Computed values

With HSE, we obtain for Sr3Ga2O6 (I4/mmm) a high-frequency relative permittivity of 3.56, a lowest optical phonon frequency at Γ of 85 cm^-1 and an ω_max(Γ) with LO–TO splitting of 704 cm^-1. With HSE, we obtain for tetragonal GaOF (P4₁2₁2) a high-frequency relative permittivity of 2.76, a lowest optical phonon frequency at Γ of 87 cm^-1 and an ω_max(Γ) with LO–TO splitting of 819 cm^-1. Calculations on monoclinic Ca₂V₃O₈ (C2/m) with HSE yield a high-frequency relative permittivity of 4.30, a lowest optical phonon frequency at Γ of 146 cm^-1 and an ω_max(Γ) with LO–TO splitting of 849 cm^-1. With HSE06, on the structure from r2SCAN+U, we obtain for monoclinic CaLaCrMoO₆ (Pc) a high-frequency relative permittivity of 5.34. With r²SCAN, we obtain for SrCu2O2 (I41/amd) a high-frequency relative permittivity of 5.56, a lowest optical phonon frequency at Γ of 57 cm^-1 and an ω_max(Γ) with LO–TO splitting of 653 cm^-1. With HSE06, on the structure from r2SCAN+U, we obtain for monoclinic LaMoO₄ (C2/c) a high-frequency relative permittivity of 4.62. Calculations on tetragonal double perovskite Sr₂GaSbO₆ with r²SCAN yield a high-frequency relative permittivity of 3.99, a lowest optical phonon frequency at Γ of 23 cm^-1 and an ω_max(Γ) with LO–TO splitting of 784 cm^-1. Calculations on Ca2ZnSi2O7 (P-421m) with r²SCAN yield a high-frequency relative permittivity of 2.88, a lowest optical phonon frequency at Γ of 55 cm^-1 and an ω_max(Γ) with LO–TO splitting of 1091 cm^-1. With r²SCAN, we obtain for LiSc(SeO4)2 (I-4) a high-frequency relative permittivity of 3.75, a lowest optical phonon frequency at Γ of 114 cm^-1 and an ω_max(Γ) with LO–TO splitting of 921 cm^-1. Calculations on triclinic Ca₅Ge₃O₁₁ (P-1) with r²SCAN yield a high-frequency relative permittivity of 3.16, a lowest optical phonon frequency at Γ of 31 cm^-1 and an ω_max(Γ) with LO–TO splitting of 848 cm^-1. Calculations on pseudobrookite-type Al₂TiO₅ with HSE yield a high-frequency relative permittivity of 3.63, a lowest optical phonon frequency at Γ of 162 cm^-1 and an ω_max(Γ) with LO–TO splitting of 975 cm^-1. Calculations on tetragonal Zr₃TiO₈ (I-42m) with HSE yield a high-frequency relative permittivity of 4.79, a lowest optical phonon frequency at Γ of 102 cm^-1 and an ω_max(Γ) with LO–TO splitting of 820 cm^-1. With r²SCAN, we obtain for monoclinic SrAl₂O₄ (P2₁/c) a high-frequency relative permittivity of 2.77, a lowest optical phonon frequency at Γ of 59 cm^-1 and an ω_max(Γ) with LO–TO splitting of 928 cm^-1. Calculations on trirutile Cr₂WO₆ with HSE06, on the structure from r2SCAN yield a high-frequency relative permittivity of 5.66. Calculations on rhombohedral Sc₆WO₁₂ (R-3) with HSE yield a high-frequency relative permittivity of 4.40, a lowest optical phonon frequency at Γ of 135 cm^-1 and an ω_max(Γ) with LO–TO splitting of 859 cm^-1. With r²SCAN, we obtain for orthorhombic PbB₄O₇ (Pmn2₁) a high-frequency relative permittivity of 3.70, a lowest optical phonon frequency at Γ of 49 cm^-1 and an ω_max(Γ) with LO–TO splitting of 1333 cm^-1. Calculations on monoclinic CaV₂O₆ (C2/m) with r²SCAN yield a high-frequency relative permittivity of 3.74, a lowest optical phonon frequency at Γ of 113 cm^-1 and an ω_max(Γ) with LO–TO splitting of 1051 cm^-1. With r²SCAN, we obtain for monoclinic AsSe₂ (C2) a high-frequency relative permittivity of 9.44. Calculations on Hf2GeSiO8 (I-4) with HSE yield a high-frequency relative permittivity of 3.98, a lowest optical phonon frequency at Γ of 146 cm^-1 and an ω_max(Γ) with LO–TO splitting of 964 cm^-1. Calculations on zircon-type ZrSiO₄ with r²SCAN yield a high-frequency relative permittivity of 3.88, a lowest optical phonon frequency at Γ of 138 cm^-1 and an ω_max(Γ) with LO–TO splitting of 1100 cm^-1. Measurements on it find an electronic permittivity of 3.84 (zircon, at optical frequencies, approximate).